r2SCAN run on Ca5Ag2Sn5 in C2/m finished: ⟨q_Bader⟩(Ca) = 1.36 e, ⟨q_Bader⟩(Ag) = -0.70 e, ⟨q_Bader⟩(Sn) = -1.08 e
r2SCAN run on monoclinic yttrium americium nitride YAm₅N₆ in C2/m finished: Y atomic magnetic moment μ(Y) = 0.06 μ_B
r2SCAN run on tetragonal tungsten nickel silicide WNi₉Si₂ in P4/mmm finished: nearest-neighbour Ni–Si distance = 2.42 angstrom, closest Ni–Ni contact distance = 2.46 angstrom, nearest-neighbour W–Ni distance = 2.49 angstrom
r2SCAN run on tetragonal Ca-Mg-Zn compound CaMgZn in P4/nmm finished: average volume per atom = 24.8 Å³/atom
r2SCAN+rVV10 run on monoclinic tin niobium chloride SnNbCl₆ in C2/m finished: magnitude of the Nb spin magnetic moment with spin-orbit coupling = 0.64 μ_B, total spin magnetization with SOC = 1.00 μB per formula unit
r2SCAN run on tetragonal Ca-Au-Ga compound CaAu₂Ga₂ in P4/nmm finished: ⟨q_Bader⟩(Ca) = 1.47 e, ⟨q_Bader⟩(Au) = -1.10 e, ⟨q_Bader⟩(Ga) = 0.37 e
r2SCAN run on Mg2In3Ga2 in P-1 finished: ρλ along the worst axis = 20.3 ×10⁻¹⁶ Ω m²
r2SCAN run on tetragonal Pt-Au-Zn compound Pt₂AuZn₃ in P4/mmm finished: ΔE_f = -0.49 eV/atom
r2SCAN run on tetragonal lanthanum rhodium copper silicide La₂Rh₃CuSi₄ in P4̄m2 finished: partial DOS of La 5d states at E_F per eV and La atom = 0.82, partial DOS of La 4f states at E_F per eV and La atom = 0.096, partial DOS of Rh 4d states at E_F per eV and Rh atom = 0.65, partial DOS of Cu 3d states at E_F per eV and Cu atom = 0.17, partial DOS of Si 3p states at E_F per eV and Si atom = 0.52
r2SCAN run on orthorhombic barium indium germanide BaIn₂Ge in Cmcm finished: magnitude of e²qQ/h at the Ge site = 13.5 MHz, highest zero-field quadrupole resonance frequency of the Ge nuclei = 2.24 MHz
r2SCAN + SOC run on tetragonal potassium lithium selenide KLiSe in P4/nmm finished: valence-band spin-splitting energy = 0.00 meV, VB spin-splitting coefficient α = 0.00 eV Å, spin-orbit-induced spin splitting in the conduction band = 0.00 meV, k-linear conduction-band spin-splitting coefficient = 0.00 eV Å
r2SCAN run on tetragonal Ti-Mo-Zn compound Ti₅Mo₄Zn in P4/mmm finished: ΔE_f = -0.08 eV/atom
r2SCAN+rVV10 run on C8H21NO3Se in P-1 finished: hull distance = 151 meV atom⁻¹, atomization energy per atom = 4.02 eV/atom, ρ = 1.60 g/cm3
r2SCAN + SOC run on monoclinic lithium barium thorium sulfide Li₂Ba₂ThS₅ in C2/m finished: r2SCAN+SOC band gap = 2.19 eV
r2SCAN run on Sc6Co16Si7 in Fm-3m finished: elastic modulus c11 = 307 GPa, elastic modulus c12 = 88.3 GPa, elastic modulus c44 = 88.1 GPa
HSE06 run on orthorhombic barium yttrium gallium sulfide Ba₂YGaS₅ in Cmc2₁ finished: calculated direct band gap = 2.66 eV, calculated band gap with SOC = 2.63 eV